Calculated properties

Hf0.5Zr0.5O2 in the tetragonal P42/nmc structure with Ni replacing 6.25% of the cations, charge-balanced by vacancies on 3.12% of the O sites (stress-free, one quasi-random Hf15Zr15Ni2O62 cell) was studied in r²SCAN+rVV10 (remark: the tetragonal cell is distorted, and is tetragonal only on average), where its average Born effective charge of Ni equals 2.14 e, its average Born effective charge of Hf equals 5.22 e, its average Born effective charge of Zr equals 5.34 e and its average Born effective charge of O equals -2.62 e.
Within r²SCAN+rVV10, vacancy-compensated Ni-doped ZrO2 (monoclinic, P21/c) with 3.12% Ni on cation sites and 1.56% vacancies on O sites (stress-free, one quasi-random Zr31NiO63 cell) is found to have an average Born effective charge of Ni of 2.26 e, an average Born effective charge of Zr of 5.27 e and an average Born effective charge of O of -2.63 e.